First-principles data

As$_3$Mg$_8$N$_2$Sb (space group Amm2); PET-OMAD-S (machine-learned potential); ΔH$_f$: -0.59 eV per atom
Ta3Pd2 (space group I4/mmm); DFT (r2SCAN); ΔH$_f$: -0.31 eV per atom
AlFH$_5$Lu (space group I4mm); DFT (PBEsol); ΔH$_f$: -0.70 eV per atom
Hg7Se2Te5 (space group Cm); DFT (r2SCAN); ΔH$_f$: -0.21 eV per atom
Ca4PoTe3 (space group Pm-3m); DFT (PBEsol); ΔH$_f$: -1.58 eV per atom
AuPSr (space group P$\bar{6}$m2); MACE-MPA-0 (machine-learned potential); ΔH$_f$: -0.91 eV per atom
CrRh$_2$ (space group P$\bar{6}$2m); DFT (r2SCAN); ΔH$_f$: 0.01 eV per atom
As$_2$Hf$_6$V (space group P$\bar{6}$2m); DFT (PBEsol); ΔH$_f$: -0.54 eV per atom
GeNiRu$_2$Si$_2$ (space group P4/mmm); MACE-MPA-0 (machine-learned potential); ΔH$_f$: -0.41 eV per atom
Pt$_4$SSe$_3$ (space group Pm$\bar{3}$m); DFT-LDA (remark: doubtful: it includes the strain energy of another functional's geometry); ΔH$_f$: -0.03 eV per atom
Cd$_3$HgS$_4$ (space group Amm2); hybrid DFT (HSE06); ΔH$_f$: -0.61 eV per atom
BeHg$_2$S$_3$ (space group Cmc2$_1$); DFT (PBEsol); ΔH$_f$: -0.47 eV per atom